Calculated properties

Q: What does r²SCAN give for Ti9N (P6322)?
A: The net spin moment is 0.00 μ_B/atom.

In experiments on V2O5 (Pmmn), the cohesive energy is 5.56 eV per atom. In experiments on V2O5 (shcherbinaite, Pmmn), the density is 3.36 g/cm³ (synthetic).
Task: estimate the r2SCAN+rVV10 result for V2O5 (vanadium pentoxide) (Cc).
Answer: ρ_calc 3.37 g/cm³, energy relative to competing phases 8 meV per atom and energy of cohesion 5.93 eV per atom

Q: What does r²SCAN give for La1 Pt2 Si2 (I4/mmm)?
A: The shear modulus μ is 51 GPa and the E-modulus is 137 GPa.

Task: estimate the PBE result for Ga4 Mg1 (I4/m).
Answer: formation energy from the elements -0.06 eV per atom

Q: What does r²SCAN give for Be1 Mn1 Sc1 (P4_122)?
A: The theoretical bandgap energy is 0.00 eV.

Task: estimate the r²SCAN result for Ba1 N1 Na1 (P-62m).
Answer: net spin moment 0.00 μ_B/atom

Q: What does r2SCAN+U give for Co3 Cr2 F15 (C2/c)?
A: The mean atomic volume is 11.8 Å³ per atom.

Task: estimate the HSE06 result for Na1 O8 Tl1 W2 (I-4).
Answer: theoretical bandgap energy 2.43 eV

Q: What does r2SCAN+rVV10 give for Ge1 Li1 Na1 S3 (Cm)?
A: The ρ_calc is 2.41 g/cm³ and the energy of cohesion is 3.64 eV per atom.

Q: What does PBE give for B2 Mn2 U1 (I4/mmm)?
A: The ρ_calc is 11.13 g/cm³, the energy relative to competing phases is 130 meV per atom, the energy of cohesion is 5.60 eV per atom and the DOS at the Fermi level is 0.92 per eV per atom.

Task: estimate the r²SCAN result for Be17 Mn2 (R-3m).
Answer: mean atomic volume 8.4 Å³ per atom

Q: What does spin-polarised G0W0@HSE06 give for perovskite RbMnF3 (Pm-3m) (start: HSE06)?
A: The onset of empty d states above E_C in HSE06-based G0W0 is 2.61 eV.